Calculated properties

Crystal  Space group  Case  Method  Remark  Result
α-cristobalite SiO$_{2}$(101) terminated by 4.9 non-geminal single silanol groups per nm²  -  reaction O-WCl4* + H2O2 → O-WCl3(OOH)* + HCl (co-reactant's ligand exchange; following O-H* + WCl5 → O-WCl4* + HCl; the grafted W is bonded to one O and one OH of the surface), surface supercell of 1.63 nm²  transition-state theory on HSE06-D3(BJ)//r2SCAN+rVV10  r2SCAN+rVV10 missed its lab check on barriers; a lower path may exist; the saddle may be that of another motion  log10 of the rate of crossing the barrier in s⁻¹ (from the gas at 1 Torr, per free site, 300 °C) 3.0; log10 of the rate of crossing the barrier in s⁻¹ (from the gas at 1 Torr, per free site, 400 °C) 3.0; log10 of the rate constant of crossing the barrier in s⁻¹ (from the adsorbed state, 100 °C) -0.8; log10 of the rate constant of crossing the barrier in s⁻¹ (from the adsorbed state, 200 °C) 2.3; log10 of the rate constant of crossing the barrier in s⁻¹ (from the adsorbed state, 300 °C) 4.3; log10 of the rate constant of crossing the barrier in s⁻¹ (from the adsorbed state, 400 °C) 5.8
the aqueous equilibrium [Ce(H2O)9]⁴⁺ + C10H12N2O8⁴⁻ ⇌ [Ce(C10H12N2O8)(H2O)2] + 7 H2O  -  ligand, in any protonation state: ethylenediaminetetraacetate  ωB97M-V/SMD//B3LYP-D4 with no outer waters  this method missed its lab check; the method's mean absolute error on like measurements is 9.3 log units  log10 of the binding constant at 25 °C 72.7; standard Gibbs energy of reaction at 25 °C -414.8 kJ/mol
N1 V1  P$\bar{6}$m2  vacancy-mediated migration of tantalum, on the V sublattice, in a pair with one V vacancy  RPBE on r2SCAN geometries  not checked against measurements; activation energies built on it missed their lab check  migration barrier (within the (001) plane) 3.03 eV; upper bound on the migration barrier (in all three dimensions) 3.53 eV; top of the highest hop in which the guest moves (above the lowest guest-vacancy pair) 3.03 eV
amorphous In-Zn-O with In:Zn = 2:1  -  In atom (bonded to 5 O; 3.91 Å from the defect) at two interstitial H from a split H2 (charge 0; as one H on metal and a hydroxyl; the metals nearest to either H are Zn at 1.7 Å, In at 2.1 Å, In at 2.6 Å, In at 2.8 Å and In at 2.9 Å)  HSE06 on r2SCAN geometries  such values missed their lab check, which had only other elements; a learned potential made the glass; the sign means little, as η is near 1  quadrupole coupling C_Q of ¹¹⁵In 183 MHz
added Ag atom in a-La$_{2}$O$_{3}$  -  0 charge state, average over supercells  PBEsol on r2SCAN geometries  not checked against measurements; a learned potential made the glass; the glass settles at the lowest site, which raises the barrier; charge or spin leaves the guest in some cells  barrier to migrate 10 Å from its lowest site 2.04 eV
adsorbate-free Ge(001)-(2×1)  -  reaction P(SiH3)3(g) → P(SiH3)2* + SiH3* (dissociative adsorption; the two halves go to facing atoms of two dimer rows) at whichever two nearby dimer atoms give the lowest path (bare Ge and bare Ge), surface supercell of 2.56 nm²  transition-state theory on r2SCAN+rVV10  this method missed its lab check on barriers  log10 of the rate constant of crossing the barrier in s⁻¹ (from the adsorbed state, 300 °C) 9.8; log10 of the rate constant of crossing the barrier in s⁻¹ (from the adsorbed state, 400 °C) 10.1; log10 of the rate constant of crossing the barrier in s⁻¹ (from the adsorbed state, 500 °C) 10.3
gas-phase oxidative-addition pathway from IrCl₃ + SiH₂Cl₂ to IrH(SiHCl₂)Cl₃  -  -  r2SCAN-D4//ωB97X-D3(BJ)  the same calculation in ωB97M-V missed its lab check on activation energies; strong spin-orbit coupling is left out  transition-state enthalpy at 298 K (relative to the separated reactants, triplet path, step 1 of 2) -29.6 kJ/mol
initially bare Al(110), then modified (added F: 13.3 per nm²)  -  recoil ejection of AlF from the surface, kick along the outward normal to the group AlF as a whole with ligands that it shared with its neighbours, which has 1 Al-Al, 5 Al-F and 1 F-Al bonds to the surface and whose Al lies 2.37 Å below the highest atom, 0.90 nm² cell at 0 K, one trajectory after a recoil of 12.36 eV  r2SCAN molecular dynamics  -  greatest force pulling the AlF back 6.95 eV/Å; rise of the AlF at the greatest force 0.71 Å; angle of its flight from the normal (as the AlF comes clear) 23 degrees; kinetic energy of its lateral motion (as the AlF comes clear) 0.13 eV; kinetic energy of its rotation and vibration (as the AlF comes clear) 0.07 eV; kinetic energy of the slab (as the AlF comes clear) 2.75 eV
pyridine adsorbed on bare diamond(100), with symmetric dimers (2×1)  -  not dissociated, surface concentration 0.99E14 cm-2  HSE06-D3//r2SCAN+rVV10  the same calculation in r2SCAN+rVV10 missed its lab check  adsorption energy (negative if bound) -6.28 eV
short-circuited TiN(111)/ZrO$_{2}$(001)/TiN(111) capacitor with a polar Pca2_1 film and Ti-terminated electrodes  -  8 cation planes thick, rock-salt TiN strained to fit the film, abrupt single-domain model, polarization counted from cubic fluorite, with 1 O removed for each outermost cation at its top interface, at the bottom electrode  spin-polarized r2SCAN+rVV10 on geometries relaxed without spin  the same calculation in r2SCAN+rVV10 missed its lab check; a band edge is near the Fermi level in r2SCAN+rVV10, so carriers may spill into the film; electrons in the film probably pin an interface's barrier; includes any change in the interface's bonding  change in the electron barrier on polarization switching (pointing away from the electrode minus toward it) 0.54 eV
ZnF2(110)  -  reaction Zn* + 2 F* + 2 N2H4(g) → Zn vacancy + ZnF2(N2H4)2(g) at a top Zn atom (originally bonded to 5 F), 1.65 nm² cell  HSE06-D3(BJ)//r2SCAN+rVV10  not checked against measurements  overall reaction energy per atom removed 1.54 eV
the gas-phase ion-pair formation e⁻ + FeBr(CO)3 → Fe(CO)3⁺ + Br⁻ + e⁻  -  -  CCSD(T)//ωB97X-D3(BJ)  not checked against measurements; some of this molecule's thresholds have a large triples correction; a ground state's spin is unsure  thermochemical threshold energy at 0 K 7.01 eV
perovskite CaTiO$_{3}$/CaHfO$_{3}$ (001) superlattice  -  1 and 1 cation planes alternating, σ = 0, space group P21, pseudocubic a ≤ b, monodomain, T = 0 K, strain held fixed  PBEsol  the same calculation in r2SCAN+rVV10 missed its lab check; the cell is polar, so this may be a frozen ferroelectric's response; r2SCAN+rVV10 overestimates undoped CaTiO3's permittivity  mean static permittivity 44.5; static permittivity normal to the layers 42.2; static permittivity along a 53.0; static permittivity along b 38.4; static permittivity along c 42.2
(0001) face of beta-Si$_{3}$N$_{4}$ bearing 6.0 NH$_{2}$ and 6.0 NH species per square nanometre  -  F atom (bonded to C; 1.7 Å above the adsorbate-free surface's top heavy atom; one of 3 alike) of intact adsorbed hexafluoroacetylacetone (enol), at a coverage of 0.67/nm²  PBEsol ΔSCF on r2SCAN+rVV10 geometries  not checked against measurements; at best metastable, as a reacted form is lower  core-level F 1s binding-energy shift (relative to F bonded to C in gaseous Hhfac, a mean over 3 such atoms) -2.78 eV
clean (111) surface of rhodium  -  band of the antisymmetric B-F stretch of F bonded to B (one mode per cell) at the reacting site before the step F* + BF2* → BF3 (earlier: BF3 dissociates at its bond to F), simulation cell of 1.0 nm²  PBEsol  such values missed their lab check in r2SCAN+rVV10  harmonic wavenumber 1164 cm-1
gas-phase ion-pair formation e⁻ + GeMe(NMe2) → GeMe⁻ + NMe2⁺ (rearranged) + e⁻  -  -  B2GP-PLYP-D3(BJ)//ωB97X-D3(BJ)  not checked against measurements  thermochemical threshold energy at 0 K 8.34 eV
N grain-boundary diffusion in fcc Ir along the Σ5 (310)[001] symmetric tilt boundary  -  -  RPBE  the same calculation in r2SCAN missed its lab check  activation energy including any defect formation (along [001]) 0.82 eV; activation energy including any defect formation (along [1-30]) 0.88 eV; activation energy in the easiest direction minus the bulk's -1.19 eV; activation energy in the easiest direction minus the bulk's, plus the segregation energy -2.61 eV
a C vacancy with added 2 H near the interface of SiO2 on the polar faces of 4H-SiC  -  3.8 Å into the 4H-SiC from interface 1, the Si face, (0001), of 4H-SiC against SiO2  r2SCAN  one site in one model; shallow levels aren't counted  stable charge with the Fermi level at the VBM of 4H-SiC 2 e; stable charge with the Fermi level at the CBM of 4H-SiC -2 e
otherwise clean (10$\bar{1}$0)-oriented AlN surface  -  reaction GeH4(g) + NH2* → NH(GeH3)* + H2(g) (exchange with a surface group; the molecule's Ge atom gives one of its own H atoms to the leaving group, and takes the surface's) at a surface Al atom, N-H at a neighbouring site, 1.23 nm² periodic surface cell  ωB97M-V//r2SCAN+rVV10  not checked against measurements; the reference surface relaxed to a lower form; the surface rearranged as it relaxed  adsorption energy before reaction (negative if bound) -0.56 eV; reaction energy (from the separated reactants to the separated products) 0.27 eV; reaction energy (from the separated reactants to the adsorbed products, before desorption) -0.03 eV; desorption energy of the gaseous product 0.29 eV
clean (110) surface of tungsten  -  Ti atom (in I3Ti; bonded to 3 I, and to 4 W of the surface) of reacted TiI4 (split into I3Ti (on W) and I (on W)), at a coverage of 0.88/nm²  r2SCAN+rVV10  other products may be lower  shortest bond length Ti-I 2.76 Å; longest bond length Ti-I 3.06 Å; shortest bond length Ti-W (to the surface) 2.64 Å; longest bond length Ti-W (to the surface) 3.07 Å; height above the adsorbate-free surface's top heavy atom 2.1 Å
the intermediate in the aqueous cleavage of the Si-O bond of Si(CH3)2(OH)-OSi(OH)3 (a cluster model of a low-k organosilicate) by water (helped by NH3)  -  3 further explicit waters, etchant at 1 mol/L, associative path; at this point: adduct  B3LYP-D4/C-PCM  -  Si-O distance (bond to the leaving group) 1.680 Å
Si3 Ti5  P6$_{3}$/mcm  Mn$_{5}$Si$_{3}$-type, (01$\bar{1}$0)[0001] shear, other stress components relaxed  r2SCAN  not checked against measurements  engineering shear strain at the peak stress 24.5 %
Al7 In1 N8  Cm  platinum dopant on an indium site, alloy with an ordered atomic arrangement  r2SCAN  this charge state isn't settled  Bader charge of the Pt atom (defect charge +1) 0.81 e
bare amorphous Al2O3  -  surface Al atom (bonded to 3 O, and to Cl of the adsorbate; 0.3 Å below the adsorbate-free surface's top heavy atom) beside intact adsorbed SiH2Cl2, coverage 0.90 per nm²  r2SCAN ΔSCF on r2SCAN+rVV10 geometries  its lab check passed, but had no case like this; one small patch, and a learned potential made the glass; at best metastable, as a reacted form is lower  core-level Al 2p3/2 binding-energy shift (relative to the substrate's own line) -0.32 eV; initial-state part of the Al 2p3/2 shift (relative to the substrate's own line) -0.59 eV; final-state (screening) part of the Al 2p3/2 shift (relative to the substrate's own line) 0.27 eV